According to r²SCAN+rVV10, Ba3SiBr2 [Immm] has a wavelength (dip in reflectance) of 610 nm and a reflectance (dip in reflectance) of 22 %.
At the r2SCAN level, Nb4BaO6 [P4/mmm, tetragonal] shows a wavelength (dip in reflectance) of 470 nm and a reflectance (dip in reflectance) of 29 %.
At the r2SCAN level, Mo6V5Ti [Immm, orthorhombic] shows a wavelength (dip in reflectance) of 420 nm and a reflectance (dip in reflectance) of 55 %.
At the r2SCAN level, GaNiSc2 [Fm-3m, cubic] shows a wavelength (dip in reflectance) of 690 nm and a reflectance (dip in reflectance) of 36 %.
At the r2SCAN level, ReHfSi [P-62m, hexagonal] shows a wavelength (dip in reflectance) of 410 nm and a reflectance (dip in reflectance) of 48 %.
At the r2SCAN level, Ir3Zr4 [R-3m, rhombohedral] shows a wavelength (dip in reflectance) of 430 nm and a reflectance (dip in reflectance) of 38 %.
At the r2SCAN level, AuMgSr [P-62m, hexagonal] shows a wavelength (dip in reflectance) of 690 nm and a reflectance (dip in reflectance) of 64 %.
According to r2SCAN, AlRu4Sc5 [P4/mmm, tetragonal] has a wavelength (dip in reflectance) of 690 nm and a reflectance (dip in reflectance) of 39 %.
According to r2SCAN, LiAg2Ge [Fm-3m] has a wavelength (dip in reflectance) of 590 nm and a reflectance (dip in reflectance) of 25 %.
At the r2SCAN level, RhRuP [F-43m, cubic] shows a wavelength (dip in reflectance) of 520 nm and a reflectance (dip in reflectance) of 47 %.
At the r2SCAN level, Ta7Nb5 [Immm] shows a wavelength (dip in reflectance) of 570 nm and a reflectance (dip in reflectance) of 41 %.
At the r2SCAN level, Ag4Y3Sr [P4/mmm, tetragonal] shows a wavelength (dip in reflectance) of 560 nm and a reflectance (dip in reflectance) of 36 %.
At the r2SCAN level, Mg2Sc6CN [Fm-3m, cubic] shows a wavelength (dip in reflectance) of 460 nm and a reflectance (dip in reflectance) of 43 %.
According to r2SCAN, IrCaGe3 [I4mm, tetragonal] has a wavelength (dip in reflectance) of 490 nm and a reflectance (dip in reflectance) of 47 %.
At the r2SCAN level, Fe2CoPdN [P4/mmm] shows a wavelength (dip in reflectance) of 580 nm and a reflectance (dip in reflectance) of 46 %.
According to r2SCAN, ZrRuPt2 [P4/mmm] has a wavelength (dip in reflectance) of 650 nm and a reflectance (dip in reflectance) of 48 %.